{"compound": "Ti2CdC", "space_group": "P63/mmc", "method": "r2SCAN", "cell volume per atom [Å^3/atom]": 14.9}
{"compound": "ZnNa2O2", "space_group": "P21/c", "method": "r2SCAN", "cell volume per atom [Å^3/atom]": 12.9}
{"compound": "Pd4Cu", "space_group": "I4/m", "method": "r2SCAN", "enthalpy of formation [eV per atom]": -0.04}
{"compound": "Sb2TeSe2", "space_group": "R-3m", "system": "(0001) facet", "method": "the study of adsorption in HSE06 (starting from r²SCAN+rVV10's structures)", "DFT-HSE06 adsorption energy of atomic hydrogen [eV]": 0.97}
{"compound": "Na6Ag7", "space_group": "R-3m", "method": "r2SCAN", "magnetization M [Bohr magnetons per atom]": 0.00}
{"compound": "In3AsSe3", "space_group": "Cm", "method": "r²SCAN+rVV10", "cell volume per atom [Å^3/atom]": 29.2}
{"compound": "Sn2PtLi2", "space_group": "I41/amd", "method": "r²SCAN+rVV10", "bulk modulus B_0 [GPa]": 71}
{"compound": "Pb3O4 (lead(II,IV) oxide)", "space_group": "P42/mbc", "method": "r2SCAN", "magnetization M [Bohr magnetons per atom]": 0.00}
{"compound": "zeta-dimanganese nitride", "system": "phosphorus dissolved at low concentration", "method": "r2SCAN", "heat of solution of phosphorus on the nitrogen sublattice [eV]": -0.04, "ΔH_sol(P on N site) at saturation [eV]": 1.55, "P_N defect relaxation volume ΔV_rel [Å^3]": 13.3}
{"compound": "Sn3NiZr5", "space_group": "P63/mcm", "method": "PBEsol", "cell volume per atom [Å^3/atom]": 20.4}
{"compound": "Bi2SnLa4", "space_group": "I-42d", "method": "r²SCAN+rVV10", "crystal density [g/cc]": 7.63, "decomposition energy (negative if stable) [meV per atom]": 8, "E_coh per atom [eV per atom]": 4.71, "D(E_F) [per eV per atom]": 0.78}
{"compound": "L10 ZnPt", "system": "(101) facet", "method": "r²SCAN+rVV10", "work function Φ [eV]": 5.10}
{"compound": "In8PdBi8Sr7Ba8O48", "space_group": "P1", "method": "B3LYP", "cell volume per atom [Å^3/atom]": 15.1}
{"compound": "LaP5 (lanthanum pentaphosphide)", "space_group": "P21/m", "method": "r2SCAN", "computed VBM–CBM gap [eV]": 0.31}
{"compound": "melilite-type ZnBa2Ge2OS6", "method": "r2SCAN", "bulk modulus B_0 [GPa]": 46}
{"compound": "Bi3InS6", "space_group": "P21/m", "system": "no spin", "method": "r²SCAN+rVV10", "bulk modulus B_0 [GPa]": 42}
{"compound": "Al12Mn", "space_group": "Im-3", "method": "r2SCAN", "G-modulus [GPa]": 66, "Young's modulus [GPa]": 156}
{"compound": "TaLi7O6", "space_group": "P1", "method": "r2SCAN", "cell volume per atom [Å^3/atom]": 8.9}
{"compound": "CuLiO", "space_group": "I4/mmm", "system": "(110) facet", "method": "HSE06, as a correction to r²SCAN", "HSE06 electron affinity [eV]": 1.91, "IP (HSE06, most stable facet) [eV]": 4.34}
{"compound": "Pb2TeO5", "space_group": "C2/c", "method": "r2SCAN", "bulk modulus B_0 [GPa]": 80}
{"compound": "Ga2Sr5As6", "space_group": "Pbam", "system": "(120) facet", "method": "r2SCAN", "surface formation energy [J/m²]": 0.75}
{"compound": "BiCd4O10B3", "space_group": "Cm", "system": "atoms: as cut", "method": "G0W0@r²SCAN", "bandgap calculated with G0W0 [eV]": 4.04}
{"compound": "ordered Hg0.5Zn0.5GeAs2", "space_group": "I-4", "method": "r2SCAN", "crystal density [g/cc]": 6.17, "decomposition energy (negative if stable) [meV per atom]": 32, "E_coh per atom [eV per atom]": 2.75}
{"compound": "Mo3Zn2Ag2O12", "space_group": "P1", "method": "r²SCAN+U", "magnetization M [Bohr magnetons per atom]": 0.00}